DFT results

N4 Ti3 Zr1 (No. 65), -1.6% (001) biaxial strain / PET-MAD-S 1.6 (machine-learned potential) / strain energy 8.093 meV/atom / average in-plane stress (tensile positive) -8.020 GPa
Al1 Ga3 P1 Sb3 (No. 8), [100], [010] shear strain component = +3.6% / PBE / strain energy 2.877 meV/atom / τ<sub>shear</sub> 0.929 GPa
S2 Se1 Sn4 Te1 (No. 6), -1.5% (001) biaxial strain / LDA / strain energy 3.337 meV/atom / average in-plane stress (tensile positive) -1.348 GPa
Cs2SnI6 (Fm-3m), -2% uniaxial strain along [001] / LDA / strain energy 0.506 meV/atom / uniaxial stress σ (positive in tension) -0.207 GPa
Cd1 Se3 Te4 Zn6 (No. 160), +3% (0001) biaxial strain / PET-MAD-S 1.6 (machine-learned potential) / strain energy 14.29 meV/atom / average in-plane stress (tensile positive) 2.722 GPa
BPO4 (I222), +3% uniaxial strain along [100], other dimensions held / PBE+D3(BJ) / strain energy 15.43 meV/atom / uniaxial stress σ (positive in tension) 14.46 GPa
Co1 Cs2 Se2 (No. 72), +1.6% (100) biaxial strain / PET-OMat-S (machine-learned potential) (remark: not the ground state) / strain energy 1.969 meV/atom / average in-plane stress (tensile positive) 0.530 GPa
Tl2Ba2CuO6 (I4/mmm), +1.5% biaxial strain in the (100) plane / LDA / strain energy 3.629 meV/atom / average in-plane stress (tensile positive) 2.482 GPa
A15 Mo<sub>3</sub>Ga (No. 223), [001] axis strained uniaxially by +0.75% / PET-OMat-S (machine-learned potential) / strain energy 0.862 meV/atom / uniaxial stress σ (positive in tension) 2.433 GPa
Al10 Ni3 Rh2 (No. 123), +3% (001) biaxial strain / PET-OMat-S (machine-learned potential) / strain energy 17.05 meV/atom / average in-plane stress (tensile positive) 5.559 GPa
Ge1 Si3 (No. 31), +3% (010) biaxial strain / SevenNet-l3i5 (machine-learned potential) / strain energy 18.52 meV/atom / average in-plane stress (tensile positive) 4.511 GPa
Ag2 Al5 Ni1 (No. 25), +2.4% biaxial strain parallel to (001), zero out-of-plane strain / MACE-MPA-0 (machine-learned potential) / strain energy 9.988 meV/atom / average in-plane stress (tensile positive) 4.004 GPa
CaCu5-type GdCo<sub>5</sub>, [0001] axis strained uniaxially by -3% / SevenNet-0 (machine-learned potential) / strain energy 6.221 meV/atom / uniaxial stress σ (positive in tension) -4.638 GPa
C4 Ti2 V1 Zr1 (No. 47), -1.2% (001) biaxial strain / GFN1-xTB (tight binding) / strain energy 4.113 meV/atom / average in-plane stress (tensile positive) -5.886 GPa
Mo4S4Se3Te (P3m1), +2.25% biaxial strain in the (0001) plane, other dimensions held / GFN1-xTB (tight binding) (remark: doubtful: it relaxed to a cell whose proportions differ from the given one's by over 8%) / strain energy 9.419 meV/atom / average in-plane stress (tensile positive) 3.368 GPa
Cd2 S1 Se1 (No. 156), [0001] axis strained uniaxially by -0.75% / PET-OMAD-S (machine-learned potential) / strain energy 0.310 meV/atom / uniaxial stress σ (positive in tension) -0.479 GPa
Br1 I1 Pb1 (No. 156), -0.8% (0001) biaxial strain / LDA / strain energy 0.432 meV/atom / average in-plane stress (tensile positive) -0.257 GPa
Hf1 O8 Ti3 (No. 71), +3.6% biaxial strain parallel to (001), zero out-of-plane strain / PET-MAD-S 1.6 (machine-learned potential) / strain energy 51.67 meV/atom / average in-plane stress (tensile positive) 19.60 GPa
O2 Ti1 (No. 152), +1% [11-20] uniaxial strain, lateral dimensions fixed / PBE / strain energy 0.597 meV/atom / uniaxial stress σ (positive in tension) 0.983 GPa
Ge2 Mo1 Si2 W1 (No. 38), +1% biaxial strain parallel to (001), zero out-of-plane strain / PBE / strain energy 4.000 meV/atom / average in-plane stress (tensile positive) 4.440 GPa
Cu1 Li2 N1 (No. 156), +4.5% [11-20] uniaxial strain, lateral dimensions fixed / PET-MAD-S 1.6 (machine-learned potential) / strain energy 7.596 meV/atom / uniaxial stress σ (positive in tension) 4.728 GPa
Ge1 Mg4 Si1 (No. 123), [100] axis strained uniaxially by -1.5% / PET-MAD-S 1.6+D3(BJ) (machine-learned potential) / strain energy 1.801 meV/atom / uniaxial stress σ (positive in tension) -1.815 GPa
Cs1 F6 Rb2 Sc1 (No. 87), +2.4% biaxial strain parallel to (110), zero out-of-plane strain / r2SCAN / strain energy 4.906 meV/atom / average in-plane stress (tensile positive) 1.884 GPa
NaLaTi2O6 (Amm2), +2.4% biaxial strain in the (010) plane / PBEsol / strain energy 13.16 meV/atom / average in-plane stress (tensile positive) 7.324 GPa
Mg1 O3 Zn2 (No. 44), +1.6% (001) biaxial strain / rigid-ion Morse (force field) / strain energy 1.244 meV/atom / average in-plane stress (tensile positive) 1.001 GPa
CdZnSe2 (R3m), +4.5% biaxial strain in the (0001) plane, other dimensions held / PBE+D3(BJ) (remark: doubtful: it includes the strain energy of another functional's geometry) / strain energy 31.42 meV/atom
CuPt-ordered InGaAs2 (R3m), +1.2% biaxial strain in the (0001) plane / PBE / strain energy 2.564 meV/atom / average in-plane stress (tensile positive) 1.282 GPa
S1 Se1 Sn2, freestanding sheet, uniaxial strain ε<sub>yy</sub> = +0.8%, y in-plane and ⊥ shortest lattice vector / PET-MAD-S 1.6 (machine-learned potential) / strain energy 0.174 meV/atom / uniaxial stress as force per unit width (positive for tension) 0.162 N/m
O1 Sn1, freestanding sheet, biaxial strain ε<sub>∥</sub> = -1% / SevenNet-l3i5 (machine-learned potential) / strain energy 1.708 meV/atom / mean in-plane 2D stress (positive = tensile) -0.737 N/m
GaAlP2 (P-4m2), +2.4% biaxial strain in the (110) plane, other dimensions held / GFN1-xTB (tight binding) / strain energy 11.58 meV/atom / average in-plane stress (tensile positive) 3.343 GPa
alpha-CsCl (No. 221), +1.5% (110) biaxial strain / LDA / strain energy 1.701 meV/atom / average in-plane stress (tensile positive) 0.648 GPa
Ge3 Pd5 Pt1 (No. 38), -1.5% (001) biaxial strain / PET-OMAD-S (machine-learned potential) / strain energy 2.807 meV/atom / average in-plane stress (tensile positive) -2.006 GPa